Computed values

## Ni₅Ga₃ [Cmmm], (100) top surface, current along [001], single crystal, fully diffuse surfaces, setting with a < b
r2SCAN + a Boltzmann size-effect model results
remark: not checked against measurements; its bulk resistivity comes from a calculation that missed its lab check
ρ_film (5 nm, 295 K): 25.8 uOhm cm
ρ_film (10 nm, 295 K): 19.7 uOhm cm
ρ_film (20 nm, 295 K): 16.2 uOhm cm

## rocksalt tantalum carbide, (110) single crystal, transport along [11̄0], fully diffuse surface scattering (p = 0)
r2SCAN + a Boltzmann size-effect model results
remark: not checked against measurements; its bulk resistivity comes from a calculation that missed its lab check; the phonons aren't converged
ρ_film (5 nm, 295 K): 30.2 uOhm cm
ρ_film (10 nm, 295 K): 25.2 uOhm cm
ρ_film (20 nm, 295 K): 22.9 uOhm cm

## LuNi₂Ge₂ [I4/mmm], (111) single crystal, transport along [11̄0], fully diffuse surface scattering (p = 0)
r2SCAN + a Boltzmann size-effect model results
remark: not checked against measurements; its bulk resistivity comes from a calculation that missed its lab check
ρ_film (5 nm, 295 K): 41.8 uOhm cm
ρ_film (10 nm, 295 K): 36.1 uOhm cm
ρ_film (20 nm, 295 K): 33.1 uOhm cm

## full-Heusler LiIrGa₂, (111) single crystal, transport along [101̄], fully diffuse surface scattering (p = 0)
r2SCAN + a Boltzmann size-effect model results
remark: not checked against measurements; its bulk resistivity comes from a calculation that missed its lab check
ρ_film (5 nm, 295 K): 25.5 uOhm cm
ρ_film (10 nm, 295 K): 21.4 uOhm cm
ρ_film (20 nm, 295 K): 19.3 uOhm cm

## B2 nickel monoaluminide, (001) single crystal, in-plane transport perpendicular to [100], fully diffuse surface scattering (p = 0)
r2SCAN + a Boltzmann size-effect model results
remark: not checked against measurements; its bulk resistivity comes from a calculation that missed its lab check
ρ_film (5 nm, 295 K): 13.5 uOhm cm
ρ_film (10 nm, 295 K): 10.0 uOhm cm
ρ_film (20 nm, 295 K): 7.85 uOhm cm

## CaCu5-type YCu₅, grain-boundary-free, perfectly rough surfaces (p = 0), orientationally averaged
r2SCAN + a Boltzmann size-effect model results
remark: not checked against measurements; its bulk resistivity comes from a calculation that missed its lab check
ρ_film (5 nm, 295 K): 20.6 uOhm cm
ρ_film (10 nm, 295 K): 15.3 uOhm cm
ρ_film (20 nm, 295 K): 12.4 uOhm cm
ρ_film (50 nm, 295 K): 10.7 uOhm cm

## C14 ScOs₂, grain-boundary-free, perfectly rough surfaces (p = 0), orientationally averaged
RPBE + a Boltzmann size-effect model results
remark: not checked against measurements; its bulk resistivity comes from a calculation that missed its lab check; the mean free path is too short for Boltzmann transport to be reliable
ρ_film (5 nm, 295 K): 96.2 uOhm cm
ρ_film (10 nm, 295 K): 88.6 uOhm cm
ρ_film (20 nm, 295 K): 85.0 uOhm cm
ρ_film (50 nm, 295 K): 83.0 uOhm cm

## TiPt₈ [I4/mmm], grain-boundary-free, perfectly rough surfaces (p = 0), orientationally averaged
r2SCAN + a Boltzmann size-effect model results
remark: not checked against measurements; its bulk resistivity comes from a calculation that missed its lab check
ρ_film (5 nm, 295 K): 20.5 uOhm cm
ρ_film (10 nm, 295 K): 16.5 uOhm cm
ρ_film (20 nm, 295 K): 14.3 uOhm cm
ρ_film (50 nm, 295 K): 13.0 uOhm cm

## Ni5Al3 [Cmmm], (111) top surface, current in that plane and perpendicular to [1-10], single crystal with fully diffuse surfaces, with the a axis shorter than b
r2SCAN + a Boltzmann size-effect model results
remark: not checked against measurements; its bulk resistivity comes from a calculation that missed its lab check
ρ_film (5 nm, 295 K): 25.8 uOhm cm
ρ_film (10 nm, 295 K): 19.7 uOhm cm
ρ_film (20 nm, 295 K): 16.3 uOhm cm

## CaZn5 [P6/mmm], averaged over orientations, single crystal with fully diffuse surfaces
r2SCAN + a Boltzmann size-effect model results
remark: not checked against measurements; its bulk resistivity comes from a calculation that missed its lab check
ρ_film (5 nm, 295 K): 25.2 uOhm cm
ρ_film (10 nm, 295 K): 18.8 uOhm cm
ρ_film (20 nm, 295 K): 15.5 uOhm cm
ρ_film (50 nm, 295 K): 13.6 uOhm cm

## Li₂PdAl [F4̄3m], (001) single crystal, transport along [110], fully diffuse surface scattering (p = 0)
r2SCAN + a Boltzmann size-effect model results
remark: not checked against measurements; its bulk resistivity comes from a calculation that missed its lab check
ρ_film (5 nm, 295 K): 16.7 uOhm cm
ρ_film (10 nm, 295 K): 12.2 uOhm cm
ρ_film (20 nm, 295 K): 9.74 uOhm cm

## CrB-type tantalum monoboride, (110) single crystal, transport along [001], fully diffuse surface scattering (p = 0)
r2SCAN + a Boltzmann size-effect model results
remark: not checked against measurements; its bulk resistivity comes from a calculation that missed its lab check
ρ_film (5 nm, 295 K): 20.5 uOhm cm
ρ_film (10 nm, 295 K): 14.4 uOhm cm
ρ_film (20 nm, 295 K): 11.1 uOhm cm

## L12 TiRh₃, grain-boundary-free, perfectly rough surfaces (p = 0), orientationally averaged
PBEsol + a Boltzmann size-effect model results
remark: not checked against measurements; its bulk resistivity comes from a calculation that missed its lab check
ρ_film (5 nm, 295 K): 18.3 uOhm cm
ρ_film (10 nm, 295 K): 14.8 uOhm cm
ρ_film (20 nm, 295 K): 12.9 uOhm cm
ρ_film (50 nm, 295 K): 11.8 uOhm cm

## B20 PdAl, grain-boundary-free, perfectly rough surfaces (p = 0), orientationally averaged
PBEsol + a Boltzmann size-effect model results
remark: not checked against measurements; its bulk resistivity comes from a calculation that missed its lab check; leaves out conduction by topological surface states
ρ_film (5 nm, 295 K): 31.1 uOhm cm
ρ_film (10 nm, 295 K): 22.7 uOhm cm
ρ_film (20 nm, 295 K): 18.0 uOhm cm
ρ_film (50 nm, 295 K): 15.1 uOhm cm

## MgCu₄In [F4̄3m], (001) single crystal, transport along [110], fully diffuse surface scattering (p = 0)
r2SCAN + a Boltzmann size-effect model results
remark: not checked against measurements; its bulk resistivity comes from a calculation that missed its lab check
ρ_film (5 nm, 295 K): 14.9 uOhm cm
ρ_film (10 nm, 295 K): 12.3 uOhm cm
ρ_film (20 nm, 295 K): 10.7 uOhm cm

## niobium monosulfide [P6̄m2], grain-boundary-free, perfectly rough surfaces (p = 0), orientationally averaged
r2SCAN with spin–orbit coupling + a Boltzmann size-effect model results
remark: not checked against measurements; its bulk resistivity comes from a calculation that missed its lab check
ρ_film (5 nm, 295 K): 28.3 uOhm cm
ρ_film (10 nm, 295 K): 23.9 uOhm cm
ρ_film (20 nm, 295 K): 21.8 uOhm cm
ρ_film (50 nm, 295 K): 20.6 uOhm cm

## L12 NbRu₃, (110) single crystal, in-plane transport perpendicular to [001], fully diffuse surface scattering (p = 0)
r2SCAN + a Boltzmann size-effect model results
remark: not checked against measurements; its bulk resistivity comes from a calculation that missed its lab check
ρ_film (5 nm, 295 K): 17.5 uOhm cm
ρ_film (10 nm, 295 K): 15.2 uOhm cm
ρ_film (20 nm, 295 K): 14.0 uOhm cm

## CsCl-type ScCu, grain-boundary-free, perfectly rough surfaces (p = 0), orientationally averaged
r2SCAN + a Boltzmann size-effect model results
remark: not checked against measurements; its bulk resistivity comes from a calculation that missed its lab check
ρ_film (5 nm, 295 K): 31.9 uOhm cm
ρ_film (10 nm, 295 K): 27.0 uOhm cm
ρ_film (20 nm, 295 K): 24.6 uOhm cm
ρ_film (50 nm, 295 K): 23.4 uOhm cm

## Ni₂Ga₃ [P3̄m1], (101̄0) single crystal, transport along [1̄21̄0], fully diffuse surface scattering (p = 0)
r2SCAN + a Boltzmann size-effect model results
remark: not checked against measurements; its bulk resistivity comes from a calculation that missed its lab check
ρ_film (5 nm, 295 K): 18.3 uOhm cm
ρ_film (10 nm, 295 K): 12.6 uOhm cm
ρ_film (20 nm, 295 K): 9.34 uOhm cm

## α-Ti [P63/mmc], (10-10) top surface, current in that plane and perpendicular to [-12-10], single crystal with fully diffuse surfaces
PBEsol + a Boltzmann size-effect model results
remark: the lattice has imaginary phonons at 295 K in one or more functionals
ρ_film (5 nm, 295 K): 58.6 uOhm cm
ρ_film (10 nm, 295 K): 52.8 uOhm cm
ρ_film (20 nm, 295 K): 49.9 uOhm cm

## Heusler Rh2CuSn [Fm-3m], (001) top surface, current in that plane and perpendicular to [110], single crystal with fully diffuse surfaces
r2SCAN + a Boltzmann size-effect model results
remark: not checked against measurements; its bulk resistivity comes from a calculation that missed its lab check
ρ_film (5 nm, 295 K): 23.8 uOhm cm
ρ_film (10 nm, 295 K): 15.1 uOhm cm
ρ_film (20 nm, 295 K): 10.1 uOhm cm

## PtAg₃ [Pm3̄m], grain-boundary-free, perfectly rough surfaces (p = 0), orientationally averaged
r2SCAN with spin–orbit coupling + a Boltzmann size-effect model results
remark: not checked against measurements; its bulk resistivity comes from a calculation that missed its lab check
ρ_film (5 nm, 295 K): 12.4 uOhm cm
ρ_film (10 nm, 295 K): 8.07 uOhm cm
ρ_film (20 nm, 295 K): 5.64 uOhm cm
ρ_film (50 nm, 295 K): 4.01 uOhm cm

## B27 titanium monosilicide, (001) single crystal, in-plane transport perpendicular to [010], fully diffuse surface scattering (p = 0)
r2SCAN + a Boltzmann size-effect model results
remark: not checked against measurements; its bulk resistivity comes from a calculation that missed its lab check
ρ_film (5 nm, 295 K): 44.8 uOhm cm
ρ_film (10 nm, 295 K): 33.8 uOhm cm
ρ_film (20 nm, 295 K): 27.5 uOhm cm

## Os₂Al₃ [I4/mmm], grain-boundary-free, perfectly rough surfaces (p = 0), orientationally averaged
PBEsol + a Boltzmann size-effect model results
remark: not checked against measurements; its bulk resistivity comes from a calculation that missed its lab check
ρ_film (5 nm, 295 K): 42.7 uOhm cm
ρ_film (10 nm, 295 K): 32.1 uOhm cm
ρ_film (20 nm, 295 K): 26.4 uOhm cm
ρ_film (50 nm, 295 K): 23.0 uOhm cm

## Li2AgAl [F-43m], (001) top surface, current along [110], single crystal with fully diffuse surfaces
r2SCAN + a Boltzmann size-effect model results
remark: not checked against measurements; its bulk resistivity comes from a calculation that missed its lab check
ρ_film (5 nm, 295 K): 15.1 uOhm cm
ρ_film (10 nm, 295 K): 11.1 uOhm cm
ρ_film (20 nm, 295 K): 8.84 uOhm cm

## Re3N [P-6m2], averaged over orientations, single crystal with fully diffuse surfaces
r2SCAN with spin–orbit coupling + a Boltzmann size-effect model results
remark: not checked against measurements; its bulk resistivity comes from a calculation that missed its lab check
ρ_film (5 nm, 295 K): 25.0 uOhm cm
ρ_film (10 nm, 295 K): 20.3 uOhm cm
ρ_film (20 nm, 295 K): 17.9 uOhm cm
ρ_film (50 nm, 295 K): 16.5 uOhm cm

## ScCo2Si2 [I4/mmm], (100) top surface, current in that plane and perpendicular to [010], single crystal with fully diffuse surfaces
r2SCAN + a Boltzmann size-effect model results
remark: not checked against measurements; its bulk resistivity comes from a calculation that missed its lab check
ρ_film (5 nm, 295 K): 17.3 uOhm cm
ρ_film (10 nm, 295 K): 13.2 uOhm cm
ρ_film (20 nm, 295 K): 11.0 uOhm cm

## anti-post-perovskite V₃PN, (001) single crystal, transport along [100], fully diffuse surface scattering (p = 0)
r2SCAN + a Boltzmann size-effect model results
remark: not checked against measurements; its bulk resistivity comes from a calculation that missed its lab check; the mean free path is too short for Boltzmann transport to be reliable
ρ_film (5 nm, 295 K): 66.3 uOhm cm
ρ_film (10 nm, 295 K): 61.8 uOhm cm
ρ_film (20 nm, 295 K): 59.6 uOhm cm

## Sc₂RuIn [P4/mmm], (001) single crystal, transport along [100], fully diffuse surface scattering (p = 0)
r2SCAN + a Boltzmann size-effect model results
remark: not checked against measurements; its bulk resistivity comes from a calculation that missed its lab check
ρ_film (5 nm, 295 K): 27.4 uOhm cm
ρ_film (10 nm, 295 K): 23.2 uOhm cm
ρ_film (20 nm, 295 K): 20.7 uOhm cm

## AgAuZn₂ [Fm3̄m], (110) single crystal, in-plane transport perpendicular to [11̄0], fully diffuse surface scattering (p = 0)
r2SCAN + a Boltzmann size-effect model results
remark: not checked against measurements; its bulk resistivity comes from a calculation that missed its lab check
ρ_film (5 nm, 295 K): 12.7 uOhm cm
ρ_film (10 nm, 295 K): 9.99 uOhm cm
ρ_film (20 nm, 295 K): 8.35 uOhm cm

## fluorite-type platinum dialuminide [Fm3̄m], (110) single crystal, in-plane transport perpendicular to [11̄0], fully diffuse surface scattering (p = 0)
r2SCAN + a Boltzmann size-effect model results
remark: not checked against measurements; its bulk resistivity comes from a calculation that missed its lab check
ρ_film (5 nm, 295 K): 13.7 uOhm cm
ρ_film (10 nm, 295 K): 10.6 uOhm cm
ρ_film (20 nm, 295 K): 8.76 uOhm cm

## rocksalt hafnium nitride [Fm3̄m], grain-boundary-free, perfectly rough surfaces (p = 0), orientationally averaged
r2SCAN + a Boltzmann size-effect model results
remark: not checked against measurements; its bulk resistivity comes from a calculation that missed its lab check
ρ_film (5 nm, 295 K): 21.7 uOhm cm
ρ_film (10 nm, 295 K): 18.3 uOhm cm
ρ_film (20 nm, 295 K): 16.7 uOhm cm
ρ_film (50 nm, 295 K): 15.9 uOhm cm